According to RPBE at r²SCAN's lattice, N on O's site next to Zn on In's site in bixbyite In2O3 in Ia-3 (charge +4, C1 symmetry) (remark: the defect has a further local mode, which wasn't calculated) has an average N–O bond length over 2 bonds to the defect N of 1.264 Å.